Relaxed structures from a DFT study of these cases:
- interstitial I in Ni2Al3 (P-3m1)
- a neutral Al vacancy in Ni2Al3 (P-3m1); the lowest of the inequivalent Al sites
- I trapped at a vacancy of Al in Ni2Al3 (P-3m1); the lowest of the inequivalent Al sites
- a neutral Ni vacancy in Ni2Al3 (P-3m1)
- I trapped at a vacancy of Ni in Ni2Al3 (P-3m1)
- I migration by the interstitial mechanism in Ni2Al3 (P-3m1); at rest I takes a site of Al and pushes that atom out

They can include metastable forms, forms that only their symmetry keeps from distorting, and reference structures, such as a clean host or a free molecule. Many lattices were held, and may come from another functional. Learned potentials proposed many of the starting structures, and made any amorphous part.

A supercell (54 Al, 1 I and 36 Ni atoms), relaxed in r2SCAN:
91
Lattice="-6.0015 3.465 -9.7319 -6.0015 -3.465 9.7319 0 6.93 9.7319" pbc="T T T"
Al -6.042 3.441 -4.847
Ni -8.019 2.3 -4.153
Ni -4.025 2.292 -4.138
Ni -6.029 5.762 -4.138
Al -10.011 1.15 -3.155
Al -6.013 1.161 -3.148
Al -8.002 4.607 -3.148
Al -4.048 4.592 -3.123
Al -8.044 2.285 -1.737
Al -3.958 2.279 -1.718
Al -6.006 5.827 -1.718
Ni -5.998 1.137 -0.732
Ni -9.999 1.156 -0.694
Ni -1.998 1.162 -0.724
Ni -8.016 4.631 -0.732
Ni -3.975 4.635 -0.731
Ni -5.994 8.082 -0.724
Al -5.988 3.472 -0.346
Ni -7.887 2.376 0.655
Ni -4.044 2.379 0.743
Ni -5.962 5.702 0.743
Al -10.32 0.971 1.68
Al -5.821 0.978 1.654
Al -1.974 1.124 1.687
Al -3.788 4.743 1.678
Al -8.064 4.865 1.654
Al -6.015 8.123 1.687
Al -5.879 3.535 2.312
I -8.233 2.176 3.098
Al -3.852 2.253 3.188
Al -0.06 2.347 3.178
Al -5.976 5.931 3.188
Al -3.998 9.169 3.178
Ni -6.001 1.21 4.114
Ni -7.954 4.593 4.114
Ni -4.046 4.594 4.097
Ni -10.102 1.098 4.194
Ni -2.003 1.147 4.16
Ni -6.009 8.086 4.16
Al -4.011 -0.007 4.871
Al -2.005 3.478 4.892
Al -8.013 6.924 4.871
Al -3.991 6.919 4.892
Al -8.015 -0.07 5.073
Al -10.069 3.488 5.073
Al -5.96 3.488 5.118
Ni -5.996 -1.155 5.589
Ni -8.009 2.306 5.642
Ni -3.984 2.303 5.598
Ni -9.999 5.779 5.589
Ni -5.999 5.792 5.598
Ni -1.999 5.775 5.589
Al -5.968 1.129 6.588
Al -3.971 4.637 6.577
Al -0.034 4.65 6.588
Al -8.007 4.661 6.588
Al -1.991 8.04 6.588
Al -5.999 -1.14 8.02
Al -7.986 2.319 8.028
Al -4.006 2.321 8.016
Al -9.988 5.769 8.021
Al -5.994 5.765 8.016
Al -2.017 5.765 8.025
Ni -5.995 1.162 9.015
Ni -7.992 4.622 9.015
Ni -4 4.62 9.012
Al -7.989 0.001 9.707
Al -4 -0.005 9.718
Al -9.994 3.475 9.707
Al -5.987 3.473 9.715
Al -1.988 3.489 9.675
Al -8.006 6.933 9.718
Al -3.973 6.928 9.675
Ni -6.014 -1.157 10.442
Ni -7.956 2.336 10.439
Ni -4.008 2.322 10.437
Ni -10.01 5.764 10.442
Ni -5.994 5.762 10.437
Ni -1.999 5.775 10.441
Al -5.996 1.158 11.435
Al -7.996 4.623 11.435
Al -3.995 4.623 11.438
Al -7.941 2.345 12.915
Al -4.043 2.325 12.905
Al -6.009 5.73 12.905
Al -2.012 5.768 12.889
Ni -5.996 1.154 13.891
Ni -8 4.624 13.891
Ni -4.007 4.616 13.883
Al -5.997 3.467 14.606
Al -6.031 3.447 19.337

A supercell (54 Al, 1 I and 36 Ni atoms), relaxed in r2SCAN:
91
Lattice="-6.0015 3.465 -9.7319 -6.0015 -3.465 9.7319 0 6.93 9.7319" pbc="T T T"
Al -6.008 3.464 -4.846
Ni -8.002 2.315 -4.15
Ni -5.999 5.777 -4.155
Ni -4 2.326 -4.138
Al -9.999 1.159 -3.162
Al -6.032 1.173 -3.155
Al -8.004 4.622 -3.16
Al -3.997 4.63 -3.152
Al -5.988 8.082 -3.152
Al -7.98 2.321 -1.714
Al -4.019 2.307 -1.722
Al -6.028 5.734 -1.723
Ni -9.941 1.204 -0.74
Ni -6.007 1.16 -0.714
Ni -2.048 1.181 -0.724
Ni -7.997 4.614 -0.723
Ni -4.007 4.595 -0.734
Ni -6.019 8.017 -0.746
Al -7.995 -0.002 0.01
Al -6.008 3.469 -0.007
Ni -7.985 2.321 0.721
Ni -4.015 2.301 0.713
Ni -5.937 5.792 0.759
Al -6.003 1.149 1.708
Al -3.99 4.478 1.681
Al -8.036 4.615 1.694
Al -6.227 7.997 1.742
Al -2.107 1.224 1.757
Al -9.897 1.276 1.751
Al -3.988 6.944 2.441
Al -5.967 -1.13 3.177
Al -2.041 -1.122 3.18
Al -10.003 -0.992 3.19
Al -7.944 2.341 3.178
Al -4.046 2.311 3.194
Al -6.113 5.659 3.193
Ni -3.994 4.713 4.108
Ni -5.928 8.043 4.111
Ni -9.996 1.181 4.159
Ni -5.998 1.154 4.156
Ni -2.007 1.163 4.154
Ni -8.018 4.619 4.162
Al -7.994 -0.004 4.876
Al -4.001 0.003 4.879
Al -9.999 3.469 4.883
Al -5.992 3.466 4.878
Al -2.007 3.466 4.885
Al -7.998 6.943 4.87
Al -3.999 6.933 5.138
Ni -5.999 -1.148 5.585
Ni -8.004 2.309 5.577
Ni -3.997 2.308 5.584
Ni -9.995 5.776 5.582
Ni -6.013 5.775 5.591
Ni -1.988 5.768 5.597
Al -7.967 -2.292 6.578
Al -6.002 1.208 6.555
Al -7.963 4.586 6.564
Al -4.047 4.566 6.559
Al -6 -1.029 7.976
Al -7.978 2.284 8.017
Al -3.995 2.306 8.02
Al -2.117 5.72 7.97
Al -9.881 5.758 7.973
Al -5.998 5.793 8.016
Ni -5.999 1.171 9.007
Ni -7.978 4.616 8.996
Ni -4.022 4.613 9.009
Al -9.992 3.429 9.466
Al -8.005 0.025 9.72
Al -3.985 0.028 9.718
Al -2.022 3.431 9.692
Al -6.003 3.456 9.71
I -11.978 6.92 9.746
Al -4.027 6.932 9.715
Ni -4.008 2.314 10.445
Ni -5.985 5.779 10.441
Ni -5.995 -1.086 10.465
Ni -8.062 2.349 10.491
Ni -9.934 5.598 10.534
Ni -2.084 5.74 10.462
Al -5.966 1.165 11.432
Al -4.025 4.599 11.447
Al -7.832 4.67 11.429
Al -6.009 -1.15 12.898
Al -7.867 2.229 12.917
Al -3.996 2.315 12.894
Ni -8.072 4.577 13.847
Ni -5.982 1.149 13.895
Ni -4.002 4.624 13.889
Al -6 3.476 14.601

A supercell (54 Al, 1 I and 36 Ni atoms), relaxed in r2SCAN:
91
Lattice="-6.0015 3.465 -9.7319 -6.0015 -3.465 9.7319 0 6.93 9.7319" pbc="T T T"
Al -6.019 3.472 -4.827
Ni -4.015 2.315 -4.154
Ni -8.012 2.305 -4.146
Ni -5.996 5.772 -4.08
Al -5.995 1.149 -3.16
Al -1.992 1.137 -3.15
Al -10.014 1.162 -3.162
Al -8.017 4.61 -3.141
Al -4.013 4.626 -3.145
Al -6 8.103 -3.142
Al -7.949 2.34 -1.725
Al -3.981 2.321 -1.722
Al -5.992 5.77 -1.692
Ni -9.979 1.142 -0.788
Ni -5.96 1.156 -0.756
Ni -2.03 1.129 -0.739
Ni -7.979 4.627 -0.716
Ni -3.977 4.606 -0.717
Ni -5.996 8.061 -0.716
Al -5.989 3.466 -0.017
Ni -7.952 2.24 0.732
Ni -3.947 2.347 0.725
Ni -6.014 5.783 0.717
Al -2.065 1.108 1.69
Al -5.865 1.197 1.658
I -10.615 1.51 1.666
Al -8.017 4.645 1.688
Al -4.092 4.672 1.69
Al -6.031 8.086 1.688
Al -8.073 0.04 2.358
Ni -2.103 3.523 2.455
Al -4.079 2.31 3.206
Al -7.87 2.482 3.192
Al -6.025 5.789 3.162
Al -4.084 9.039 3.192
Al -0.229 2.442 3.383
Ni -9.935 1.115 4.139
Ni -6.044 1.118 4.122
Ni -3.984 4.61 4.139
Ni -2.044 1.185 4.151
Ni -8.017 4.642 4.16
Ni -6.028 8.086 4.16
Al -4.009 -0.002 4.884
Al -10.018 3.475 4.905
Al -5.996 3.474 4.911
Al -8.008 6.933 4.87
Al -4.007 6.92 4.911
Al -2.042 3.489 5.035
Al -8.001 -0.001 5.079
Ni -5.998 -1.157 5.596
Ni -8.014 2.319 5.577
Ni -4.019 2.306 5.605
Ni -10.003 5.785 5.586
Ni -6.007 5.777 5.578
Ni -2.006 5.792 5.605
Al -5.982 1.157 6.582
Al -7.994 4.617 6.572
Al -4.028 4.635 6.566
Al -8.003 2.287 8.01
Al -3.992 2.374 8.009
Al -10.002 5.714 8.007
Al -2.052 5.735 8.009
Al -5.963 5.753 8.01
Al -6.027 -1.14 8.06
Ni -5.994 1.193 8.993
Ni -7.982 4.583 8.976
Ni -4 4.62 9.022
Al -7.959 6.905 9.436
Al -3.991 0.061 9.456
Al -7.912 -0.052 9.686
Al -9.997 3.453 9.716
Al -5.993 3.475 9.706
Al -2.009 3.47 9.747
Al -4.005 6.918 9.706
Ni -4.014 2.276 10.443
Ni -1.977 5.804 10.443
Ni -8.007 2.245 10.457
Ni -9.916 5.766 10.465
Ni -6.048 5.802 10.467
Al -5.993 1.235 11.422
Al -7.97 4.481 11.39
Al -3.975 4.605 11.428
Al -4.006 2.317 12.894
Al -8.042 2.377 12.939
Al -5.897 5.715 12.905
Al -2.009 5.776 12.894
Ni -6.05 1.177 13.883
Ni -3.99 4.614 13.882
Ni -7.991 4.675 13.855
Al -6.004 3.473 14.616
Al -6.048 3.426 19.188

A supercell (54 Al, 1 I and 36 Ni atoms), relaxed in r2SCAN:
91
Lattice="-6.0015 3.465 -9.7319 -6.0015 -3.465 9.7319 0 6.93 9.7319" pbc="T T T"
Al -6.002 3.464 -4.84
Ni -7.999 2.309 -4.147
Ni -3.992 2.325 -4.139
Ni -6.035 5.799 -4.136
Al -9.995 1.182 -3.168
Al -6.022 1.165 -3.154
Al -8.006 4.555 -3.177
Al -3.996 4.629 -3.152
Al -7.975 2.316 -1.702
Al -4.023 2.318 -1.716
Al -6.006 5.702 -1.701
Ni -9.944 1.18 -0.731
Ni -6.002 1.168 -0.706
Ni -2.049 1.17 -0.727
Ni -4.011 4.635 -0.732
Ni -8.001 4.664 -0.735
I -5.977 10.168 -0.228
Al -7.967 0.008 0.025
Al -4.04 0.006 0.019
Al -9.992 3.475 -0.002
Al -6.01 3.477 0.002
Al -7.95 6.945 0.006
Ni -7.988 2.32 0.725
Ni -4.011 2.301 0.71
Ni -5.919 5.799 0.778
Al -9.923 1.233 1.738
Al -6 1.16 1.713
Al -2.07 1.204 1.743
Al -3.98 4.461 1.683
Al -8.033 4.616 1.691
Al -6.197 8.041 1.709
Al -3.995 6.937 2.374
Al -2.031 -1.132 3.182
Al -10.009 -1.004 3.197
Al -7.971 2.337 3.171
Al -4.032 2.285 3.182
Al -6.121 5.681 3.191
Ni -2.002 1.143 4.144
Ni -5.998 1.15 4.149
Ni -3.998 4.713 4.088
Ni -5.93 8.044 4.11
Ni -9.998 1.176 4.17
Ni -8.023 4.62 4.16
Al -2.007 3.457 4.743
Al -5.991 3.455 4.839
Al -7.991 -0.002 4.881
Al -4.004 0.003 4.877
Al -10 3.459 4.873
Al -7.998 6.936 4.879
Al -3.981 6.929 5.105
Ni -5.999 -1.154 5.58
Ni -8.003 2.305 5.572
Ni -3.962 2.321 5.594
Ni -1.971 5.713 5.621
Ni -10 5.766 5.591
Ni -6.004 5.775 5.585
Al -6.007 1.21 6.548
Al -4.122 4.566 6.53
Al -7.975 -2.271 6.566
Al -11.931 4.622 6.591
Al -7.913 4.556 6.552
Ni -2.024 3.466 7.233
Al -9.739 5.815 7.939
Al -6.002 -1.031 7.972
Al -7.991 2.285 8.025
Al -4.043 2.266 8.04
Al -5.993 5.796 8.027
Al -2.258 5.835 7.96
Ni -6.005 1.157 9.004
Ni -7.978 4.613 9.003
Ni -3.983 4.584 9.001
Al -10.083 3.524 9.421
Al -8.003 0.017 9.721
Al -6.001 3.448 9.712
Ni -5.998 -1.197 10.423
Ni -5.977 5.772 10.448
Ni -4.003 2.306 10.45
Ni -8.087 2.358 10.481
Ni -2.098 5.779 10.493
Ni -9.886 5.66 10.553
Al -5.975 1.127 11.417
Al -4.015 4.591 11.447
Al -7.821 4.666 11.432
Al -5.994 -1.183 12.882
Al -7.864 2.251 12.907
Al -3.999 2.31 12.888
Al -5.953 5.795 12.909
Ni -8.059 4.582 13.847
Ni -5.972 1.142 13.867
Ni -3.994 4.616 13.89
Al -6 3.467 14.606

A supercell (53 Al, 1 I and 36 Ni atoms), relaxed in r2SCAN:
90
Lattice="-6.0015 3.465 -9.7319 -6.0015 -3.465 9.7319 0 6.93 9.7319" pbc="T T T"
Al -5.992 3.459 -9.713
Al -6.008 3.468 -4.856
Ni -8.003 2.305 -4.151
Ni -4.004 2.311 -4.155
Ni -5.998 5.777 -4.151
Al -9.978 1.129 -3.165
Al -6.028 1.129 -3.164
Al -8.004 4.62 -3.154
Al -3.992 4.655 -3.164
Al -5.967 8.075 -3.165
I -2.001 1.155 -3.07
Al -8.004 2.319 -1.709
Al -4.198 2.423 -1.666
Al -6.011 5.771 -1.709
Ni -9.994 1.155 -0.712
Ni -6.014 1.155 -0.712
Ni -8.004 4.62 -0.717
Ni -4.008 4.629 -0.712
Ni -5.998 8.076 -0.712
Ni -2.002 1.155 -0.622
Al -4.013 -0.006 0.02
Al -2.002 3.478 0.019
Al -9.981 3.478 0.07
Al -6.026 3.479 0.069
Al -8.004 6.903 0.07
Ni -8.004 2.302 0.719
Ni -3.999 2.308 0.714
Ni -5.996 5.779 0.719
Al -10.002 1.155 1.712
Al -6.005 1.155 1.711
Al -2.002 1.155 1.742
Al -8.003 4.62 1.704
Al -4.003 4.621 1.711
Al -6.002 8.084 1.711
Al -8.003 2.344 3.142
Al -6.032 5.758 3.141
Al -3.998 2.307 3.155
Ni -10.016 1.158 4.144
Ni -5.99 1.159 4.144
Ni -8.003 4.62 4.144
Ni -3.999 4.607 4.144
Ni -6.012 8.094 4.144
Ni -2.002 1.155 4.158
Al -8.003 0.067 4.692
Al -4.06 6.896 4.692
Al -3.997 0.003 4.875
Al -10.001 3.466 4.86
Al -6.005 3.466 4.861
Al -2.002 3.459 4.875
Al -8.003 6.927 4.86
Ni -6.001 -1.154 5.577
Ni -8.003 2.314 5.575
Ni -4.007 2.313 5.58
Ni -10 5.773 5.575
Ni -6.006 5.773 5.575
Ni -2.001 5.774 5.577
Al -6.012 1.19 6.568
Al -8.003 4.62 6.571
Al -4.037 4.611 6.568
Al -8.003 2.32 8.024
Al -3.995 2.306 8.023
Al -9.995 5.77 8.023
Al -6.012 5.77 8.023
Al -5.806 -1.042 8.066
Al -2.001 5.548 8.066
Ni -5.997 1.164 9.02
Ni -8.004 4.62 9.006
Ni -4.007 4.611 9.02
Al -10.001 3.467 9.732
Al -6.006 3.467 9.732
Al -8.004 6.926 9.732
Ni -6.006 -1.158 10.446
Ni -8.004 2.315 10.445
Ni -10 5.773 10.445
Ni -6.007 5.772 10.445
Ni -2.001 5.779 10.446
Ni -4.009 2.314 10.451
Al -6.002 1.156 11.444
Al -8.004 4.62 11.421
Al -4.003 4.619 11.443
Al -6.008 -1.158 12.887
Al -8.004 2.276 12.867
Al -3.972 2.293 12.873
Al -10.034 5.792 12.867
Al -5.973 5.792 12.867
Al -2.002 5.781 12.887
Ni -8.004 4.62 13.822
Ni -6.006 1.142 13.876
Ni -3.993 4.629 13.876
Al -5.944 3.431 14.423

A supercell (54 Al, 1 I and 35 Ni atoms), relaxed in r2SCAN:
90
Lattice="-6.0015 3.465 -9.7319 -6.0015 -3.465 9.7319 0 6.93 9.7319" pbc="T T T"
Al -6.064 3.447 -5.108
Ni -7.982 2.314 -4.159
Ni -5.967 5.863 -4.128
Al -10.002 1.165 -3.172
Al -8.019 4.602 -3.181
I -3.998 3.846 -3.136
Al -8.032 2.317 -1.699
Al -6.221 5.815 -1.677
Al -4.001 1.766 -1.605
Ni -4 4.751 -0.754
Ni -6.021 1.113 -0.705
Ni -1.98 1.113 -0.706
Ni -10.003 1.162 -0.712
Ni -8.015 4.601 -0.711
Ni -5.962 8.073 -0.732
Al -5.992 3.448 0.012
Al -2.009 3.448 0.012
Al -10.003 3.458 0.026
Al -8.01 6.932 0.046
Al -5.994 10.385 0.013
Al -4.001 -0.072 0.229
Al -4.001 6.949 0.205
Ni -8.006 2.301 0.721
Ni -4 2.299 0.711
Ni -6.002 5.758 0.71
Al -10.003 1.143 1.721
Al -6.022 1.157 1.72
Al -1.98 1.157 1.72
Al -8.002 4.621 1.706
Al -4.001 4.594 1.701
Al -6.012 8.103 1.724
Al -7.954 2.336 3.148
Al -5.977 5.78 3.139
Al -4.001 2.324 3.153
Al -4.001 9.205 3.212
Ni -10.003 1.162 4.124
Ni -5.982 1.175 4.145
Ni -2.02 1.174 4.145
Ni -7.98 4.649 4.115
Ni -6.024 8.068 4.149
Ni -4.001 4.646 4.153
Al -7.939 -0.019 4.622
Al -10.002 3.504 4.565
Al -8.026 6.926 4.811
Al -4.001 -0.001 4.881
Al -5.992 3.476 4.857
Al -2.01 3.476 4.857
Al -4 7.005 4.865
Ni -6.021 -1.151 5.573
Ni -4.002 2.311 5.577
Ni -8.037 2.397 5.604
Ni -10.002 5.709 5.611
Ni -5.973 5.795 5.572
Ni -2.028 5.795 5.572
Al -7.889 4.732 6.547
Al -0.113 4.732 6.547
Al -5.985 1.136 6.551
Al -4.001 4.609 6.57
Al -6.149 8.01 6.57
Al -10.003 3.353 7.199
Al -5.971 -1.147 8.032
Al -4.001 2.302 8.02
Al -10.002 5.877 8.05
Al -7.782 2.351 8.055
Al -5.953 5.75 8.057
Al -2.049 5.749 8.057
Ni -5.989 1.136 9.021
Ni -8.041 4.609 9
Ni -4.001 4.609 9.026
Al -8.009 6.92 9.746
Al -5.993 3.467 9.779
Ni -8.002 2.292 10.442
Ni -4.001 2.297 10.445
Ni -5.998 -1.164 10.453
Ni -10.002 5.788 10.475
Ni -6.015 5.762 10.465
Ni -1.986 5.762 10.466
Al -6 1.156 11.438
Al -4.001 4.569 11.442
Al -7.991 4.637 11.456
Al -6.05 -1.129 12.881
Al -8.026 2.315 12.871
Al -4.001 2.335 12.877
Al -5.947 5.756 12.873
Al -2.054 5.756 12.873
Ni -6.023 1.184 13.846
Ni -7.978 4.603 13.881
Ni -4.001 4.623 13.883
Al -5.977 3.46 14.543
Al -7.854 4.545 16.302

A supercell (54 Al, 1 I and 35 Ni atoms), relaxed in r2SCAN:
90
Lattice="-6.0015 3.465 -9.7319 -6.0015 -3.465 9.7319 0 6.93 9.7319" pbc="T T T"
Al -5.99 3.458 -9.693
Al -6.133 3.54 -5.047
Al -4.053 2.34 -4.223
Ni -7.994 2.303 -4.148
Ni -5.992 5.77 -4.148
Al -8.004 4.621 -3.155
Al -8.021 2.342 -1.692
Al -6.039 5.775 -1.692
Al -4.161 2.402 -1.607
Ni -9.993 1.159 -0.71
Ni -6.013 1.152 -0.704
Ni -8.004 4.621 -0.711
Ni -4.004 4.631 -0.704
Ni -6 8.074 -0.71
Ni -2.011 1.161 -0.581
Al -4.009 -0.014 0.036
Al -1.993 3.479 0.036
Al -9.977 3.484 0.086
Al -6.023 3.477 0.073
Al -8.006 6.898 0.086
Ni -8.003 2.303 0.726
Ni -4 2.309 0.733
Ni -5.996 5.779 0.726
Al -9.995 1.179 1.713
Al -6.01 1.153 1.713
Al -8.005 4.621 1.702
Al -4.003 4.628 1.713
Al -6.019 8.066 1.713
Al -1.999 1.154 1.755
Al -4.006 2.313 3.148
Al -7.994 2.369 3.143
Al -6.048 5.738 3.143
Al -9.966 5.754 3.143
Ni -5.96 1.182 4.133
Ni -2.053 1.185 4.147
Ni -8.003 4.62 4.144
Ni -4.004 4.57 4.134
Ni -10.023 1.099 4.188
Ni -5.964 8.13 4.188
Al -7.919 0.096 4.586
Al -4.043 6.81 4.586
Al -9.998 3.467 4.836
Al -8.001 6.924 4.836
Al -3.998 0.002 4.897
Al -6.009 3.469 4.881
Al -2.001 3.461 4.897
Ni -5.989 -1.146 5.575
Ni -8.007 2.307 5.577
Ni -4.009 2.314 5.581
Ni -10.006 5.777 5.573
Ni -6.002 5.78 5.577
Ni -2.002 5.759 5.575
Al -6.01 1.195 6.564
Al -9.991 1.314 6.624
Al -11.955 4.596 6.566
Al -8.011 4.625 6.569
Al -4.04 4.606 6.564
Al -6.133 7.995 6.624
Al -9.958 8.055 6.566
Al -7.972 2.334 8.034
Al -3.993 2.305 8.022
Al -6.008 5.737 8.034
Al -9.999 5.773 8.014
Al -5.76 -1.008 8.076
Al -2.007 5.491 8.076
Ni -5.995 1.169 9.024
Ni -8.003 4.62 9.006
Ni -4.01 4.607 9.024
Al -9.999 3.465 9.725
Al -6.004 3.466 9.734
Al -8.001 6.926 9.725
Ni -8.003 2.313 10.447
Ni -9.994 5.77 10.413
Ni -6.004 5.774 10.447
Ni -5.996 -1.156 10.456
Ni -4.008 2.314 10.454
Ni -1.997 5.771 10.456
Al -5.993 1.17 11.439
Al -7.973 4.603 11.419
Al -4.01 4.605 11.439
Al -10.014 5.781 12.739
Al -6.015 -1.112 12.882
Al -7.986 2.257 12.864
Al -5.948 5.787 12.864
Al -2.045 5.765 12.882
Ni -8.053 4.649 13.848
Ni -6.004 1.143 13.88
Ni -3.992 4.627 13.88
Al -5.95 3.435 14.376
I -7.794 4.499 16.474
